Calculated properties

With HSE06@PBE, we obtain for Li3PS2Se2 (Fmm2) (-4.5% uniaxial strain along [001], other dimensions held) a calculated minimum direct band gap of 2.594 eV.

Calculations on Ba2ZrTiO6 (Fm-3m) with HSE06 yield a calculated minimum direct band gap of 3.706 eV.

With PBEsol, we obtain for monoclinic NaOH (P2_1/m) (+1% biaxial strain in the (001) plane) a calculated minimum direct band gap of 2.958 eV.

Calculations on Zn4SSe2Te (P3m1) (+2.4% biaxial strain in the (0001) plane, other dimensions held) with GW (G0W0@PBE) yield a calculated minimum direct band gap of 1.134 eV.

Calculations on Zn7S4Se3 (R3m) with PBEsol yield a calculated minimum direct band gap of 1.378 eV.

With HSE06, we obtain for ScAlNb2O8 (Cm) (on the lattice of LuAlNb2O8) a calculated minimum direct band gap of 5.237 eV.

With PBEsol+D3(BJ), we obtain for vacancy-ordered double perovskite Cs2SnCl6 (Fm-3m) a calculated minimum direct band gap of 2.597 eV. In experiments on it, the band gap is 3.9 eV (vacancy-ordered double perovskite).

With HSE06@PBE, we obtain for Hf2ZrSSe5 (P3m1) (+1.5% biaxial strain in the (0001) plane, other dimensions held) a calculated minimum direct band gap of 1.937 eV.

With PBE, we obtain for ordered RuGe0.125Si0.875 (R3) (on the lattice of Co8GeSi7) a calculated minimum direct band gap of 0.261 eV.

Calculations on ordered Si0.125Ge0.875 (P-43m) with AM05 yield a calculated minimum direct band gap of 0.164 eV.

With HSE06@PBE, we obtain for SnSi5C6 (P3m1) (-4.5% biaxial strain in the (0001) plane) a calculated minimum direct band gap of 2.473 eV.

Calculations on CaHBr (P4/nmm) (+1% biaxial strain in the (001) plane) with HSE06 yield a calculated minimum direct band gap of 4.961 eV.

Calculations on TiO2 (P3_121) with PBE yield a calculated minimum direct band gap of 3.647 eV. Experimentally, TiO2 (anatase, I41/amd) has a smallest direct gap of 3.5 eV.

With PBEsol, we obtain for LiMnO2 (Fddd) (-2.25% biaxial strain in the (001) plane) a calculated minimum direct band gap of 0.945 eV.

With vdW-DF-cx, we obtain for HfSiC2 (P6_3mc) a calculated minimum direct band gap of 1.055 eV.

Calculations on ordered KCl0.75Br0.25 (R-3m) (+2% biaxial strain in the (0001) plane) with HSE06 yield a calculated minimum direct band gap of 5.921 eV.

With GLLB-SC, we obtain for chalcopyrite CuAlS2 (+2% uniaxial strain along [001]) a calculated minimum direct band gap of 3.616 eV. Measurements on unstrained CuAlS2 (chalcopyrite, I-42d) find a band gap of 3.6 eV.

Calculations on LuGaO3 (C2/m) with HSE06@PBE yield a calculated minimum direct band gap of 4.770 eV.

Calculations on YGaAl2N4 (P-42m) (on the lattice of InGaAl2N4) with PBE yield a calculated minimum direct band gap of 2.856 eV.

With GLLB-SC, we obtain for HfZrO4 (Cmmm) (+3% uniaxial strain along [100], other dimensions held) a calculated minimum direct band gap of 6.505 eV.

With LDA, we obtain for rock-salt ZnO (Fm-3m) a calculated minimum direct band gap of 2.763 eV. Experiment gives ZnO (hexagonal, P63mc) a band gap of 3.3 eV.

Calculations on 4H-SiC (P6_3mc) (+4.5% biaxial strain in the (0001) plane, other dimensions held) with GW (G0W0@PBEsol) yield a calculated minimum direct band gap of 3.975 eV. Measurements on unstrained SiC (cubic, F-43m) find a smallest direct gap of 6.0 eV (300 K).

With HSE06@PBE, we obtain for K2GaBO4 (F-43m) a calculated minimum direct band gap of 5.253 eV.

Calculations on AlB2N3 (Cmc2_1) with HSE06+D3(BJ) yield a calculated minimum direct band gap of 5.779 eV.